Calculated properties

We ran HSE06 on a complex of an oxygen-site vacancy and lanthanum substituting for hafnium in monoclinic hafnium(IV) oxide [P21/c, #14] (O site type: 3 × Hf at mean 2.08 Å, spin polarization 1 μB at q = 0 and 0 μB at q = -1) (remark: such barriers missed their lab check, and real ones can be far lower) and found that its classical capture barrier from the configuration-coordinate curves (electron capture at charge 0) is 0.01 eV and its Marcus capture barrier (electron capture at charge 0) is 0.01 eV.
We ran DD-r2SCAN on a complex of a gallium-site vacancy and tin substituting for gallium in α-gallium mononitride (M_tot = 1 μ_B at q = -1, M_tot = 0 μ_B at q = -2) (remark: from an extrapolated curve; such barriers missed their lab check, and real ones can be far lower) and found that its classical capture barrier from the configuration-coordinate curves (hole capture at charge -2) is 1.38 eV.
We ran DD-r2SCAN on a complex of a chlorine interstitial defect and a silicon vacancy in diamond cubic elemental silicon (M_tot = 1 μ_B at q = +2, M_tot = 0 μ_B at q = +1) (remark: may be a broken-symmetry spin state; such barriers missed their lab check, and real ones can be far lower) and found that its classical capture barrier from the configuration-coordinate curves (hole capture at charge +1) is 0.00 eV and its Marcus capture barrier (hole capture at charge +1) is 0.00 eV.
When a potassium interstitial defect in low quartz (silicon(IV) oxide) (M_tot = 0 μ_B at q = +1, M_tot = 1 μ_B at q = 0) is calculated with HSE06 (remark: one charge is never the lowest (negative U); one vibration describes it poorly; from an extrapolated curve; such barriers missed their lab check, and real ones can be far lower), the classical capture barrier from the configuration-coordinate curves (electron capture at charge +1) is 0.77 eV, the Marcus capture barrier (electron capture at charge +1) is 0.66 eV and the Marcus capture barrier (hole capture at charge 0) is 1.35 eV.
We ran DD-r2SCAN on selenium substituting for carbon in 4H-carborundum [P63mc, #186] (at the h site of C, total magnetic moment 0 μ_B for q = +2 and 1 μ_B for q = +1) (remark: from an extrapolated curve; such barriers missed their lab check, and real ones can be far lower) and found that its classical capture barrier from the configuration-coordinate curves (electron capture at charge +2) is 0.16 eV, its Marcus capture barrier (electron capture at charge +2) is 0.04 eV and its Marcus capture barrier (hole capture at charge +1) is 1.68 eV.
We ran DD-r2SCAN on C on Si's site next to interstitial H in β-Si3N4 [P63/m] (net spin 1 μB at charge 0 and 0 μB at charge -1, in a metastable form at charge -1) (remark: one charge is never the lowest (negative U); it has rearranged away from the named sites; such barriers missed their lab check, and real ones can be far lower) and found that its classical capture barrier from the configuration-coordinate curves (hole capture at charge -1) is 1.52 eV and its Marcus capture barrier (hole capture at charge -1) is 1.78 eV.
When lithium substituting for gallium in β-gallium sesquioxide [C2/m, #12] (Ga sublattice position coordinated by 4 O atoms, mean separation 1.84 Å, total spin magnetization 3 μB (charge state +1), 2 μB (charge state 0), metastable state of the 0 defect) is calculated with DD-r2SCAN (remark: the spin is unsure; from an extrapolated curve; such barriers missed their lab check, and real ones can be far lower), the classical capture barrier from the configuration-coordinate curves (electron capture at charge +1) is 1.35 eV.
We ran r²SCAN on a germanium-site vacancy in zinc-blende SiGe (chemically ordered alloy, total spin moment of 1 μ_B in the -1 charge state and 2 μ_B in the -2 charge state) (remark: the same atoms are lower as another defect; the spin is unsure; the carrier changes its orbital on the way; from an extrapolated curve; such barriers missed their lab check, and real ones can be far lower) and found that its classical capture barrier from the configuration-coordinate curves (hole capture at charge -2) is 0.54 eV.
When rhodium substituting for zirconium in m-zirconium(IV) oxide (M_tot = 2 μ_B at q = +1, M_tot = 1 μ_B at q = 0) is calculated with r²SCAN (remark: the host also self-traps holes; from an extrapolated curve; such barriers missed their lab check, and real ones can be far lower), the classical capture barrier from the configuration-coordinate curves (hole capture at charge 0) is 0.00 eV.
We ran DD-r2SCAN on a complex of a hydrogen interstitial defect and an oxygen-site vacancy in c-diindium trioxide (spin-polarized, total moment 1 μB at charge state +2 and 0 μB at charge state +1, not the lowest-energy structure but a metastable one at charge state +1) (remark: one charge is never the lowest (negative U); the pair isn't bound at some charges; from an extrapolated curve; such barriers missed their lab check, and real ones can be far lower) and found that its classical capture barrier from the configuration-coordinate curves (electron capture at charge +2) is 0.01 eV and its Marcus capture barrier (electron capture at charge +2) is 0.00 eV.
When Ga on P's site in zinc-blende InP [F-43m] (net spin 2 μB at charge +2 and 3 μB at charge +1) is calculated with HSE06 (remark: one charge is never the lowest (negative U); the same atoms are lower as another defect; the spin is unsure; such barriers missed their lab check, and real ones can be far lower), the classical capture barrier from the configuration-coordinate curves (hole capture at charge +1) is 0.08 eV.
When rhenium substituting for gallium in InGaZnO4 (indium gallium zinc oxide) [P2/m, #10] (cation-ordered structure, total magnetic moment 0 μB for q = +4 and 1 μB for q = +3) is calculated with HSE06 (remark: from an extrapolated curve; such barriers missed their lab check, and real ones can be far lower), the classical capture barrier from the configuration-coordinate curves (electron capture at charge +4) is 0.54 eV.